## triclinic Sr₂RhZrO₆ in P-1, triclinic
r2SCAN results
Drude plasma energy ħΩ_p: 1.85 eV
RMS Fermi velocity: 2.13 ×10⁵ m/s
ρ0λ product: 32.1 ×10⁻¹⁶ Ω m²
smallest principal plasma frequency: 1.81 eV
maximum plasma frequency: 1.89 eV
best-axis ρλ: 31.1 ×10⁻¹⁶ Ω m²

## cubic Pd₄InSb₁₂ in Im-3, cubic
r2SCAN+rVV10 results
Drude plasma energy ħΩ_p: 3.66 eV
RMS Fermi velocity: 4.70 ×10⁵ m/s
ρ0λ product: 18.5 ×10⁻¹⁶ Ω m²

## cubic HfNiPtAl in F-43m, cubic
r2SCAN results
Drude plasma energy ħΩ_p: 4.92 eV
RMS Fermi velocity: 4.95 ×10⁵ m/s
ρ0λ product: 10.2 ×10⁻¹⁶ Ω m²

## monoclinic Sc₄W₂Ge₃C₃ in C2/c, monoclinic
r2SCAN results
Drude plasma energy ħΩ_p: 2.23 eV
RMS Fermi velocity: 3.14 ×10⁵ m/s
ρ0λ product: 35.4 ×10⁻¹⁶ Ω m²
smallest principal plasma frequency: 1.65 eV
maximum plasma frequency: 2.67 eV
best-axis ρλ: 27.6 ×10⁻¹⁶ Ω m²

## monoclinic Cr₃S₄
r2SCAN results
Drude plasma energy ħΩ_p: 1.49 eV
RMS Fermi velocity: 2.89 ×10⁵ m/s
ρ0λ product: 67.2 ×10⁻¹⁶ Ω m²
smallest principal plasma frequency: 0.29 eV
maximum plasma frequency: 1.82 eV
best-axis ρλ: 44.8 ×10⁻¹⁶ Ω m²

## PuSn3 in Pm-3m
r2SCAN results
Drude plasma energy ħΩ_p: 3.65 eV
RMS Fermi velocity: 3.56 ×10⁵ m/s
ρ0λ product: 16.3 ×10⁻¹⁶ Ω m²

## rhombohedral Na₄ThNp₃S₈ in R-3m, rhombohedral
r2SCAN results
Drude plasma energy ħΩ_p: 1.35 eV
RMS Fermi velocity: 2.17 ×10⁵ m/s
ρ0λ product: 66.3 ×10⁻¹⁶ Ω m²
smallest principal plasma frequency: 1.19 eV
maximum plasma frequency: 1.43 eV
best-axis ρλ: 59.8 ×10⁻¹⁶ Ω m²

## tetragonal CaYMgAl in P4mm, tetragonal
r2SCAN results
Drude plasma energy ħΩ_p: 3.19 eV
RMS Fermi velocity: 3.95 ×10⁵ m/s
ρ0λ product: 21.2 ×10⁻¹⁶ Ω m²

## orthorhombic CeNi in Cmcm, orthorhombic
r2SCAN results
Drude plasma energy ħΩ_p: 3.80 eV
RMS Fermi velocity: 2.45 ×10⁵ m/s
ρ0λ product: 10.6 ×10⁻¹⁶ Ω m²
smallest principal plasma frequency: 3.15 eV
maximum plasma frequency: 4.27 eV
best-axis ρλ: 8.21 ×10⁻¹⁶ Ω m²

## Ge2AsTe6 in C2/c
r2SCAN+rVV10 results
Drude plasma energy ħΩ_p: 2.58 eV
RMS Fermi velocity: 4.09 ×10⁵ m/s
ρ0λ product: 33.1 ×10⁻¹⁶ Ω m²
smallest principal plasma frequency: 2.22 eV
maximum plasma frequency: 2.90 eV
best-axis ρλ: 25.9 ×10⁻¹⁶ Ω m²

## HfNb2Mo3 in P4/mmm
r2SCAN results
Drude plasma energy ħΩ_p: 6.81 eV
RMS Fermi velocity: 5.59 ×10⁵ m/s
ρ0λ product: 6.63 ×10⁻¹⁶ Ω m²
smallest principal plasma frequency: 5.68 eV
maximum plasma frequency: 7.31 eV
best-axis ρλ: 5.79 ×10⁻¹⁶ Ω m²

## Hf3TiAs4 in P3m1
r2SCAN results
Drude plasma energy ħΩ_p: 2.73 eV
RMS Fermi velocity: 3.94 ×10⁵ m/s
ρ0λ product: 28.2 ×10⁻¹⁶ Ω m²
smallest principal plasma frequency: 1.99 eV
maximum plasma frequency: 3.04 eV
best-axis ρλ: 23.4 ×10⁻¹⁶ Ω m²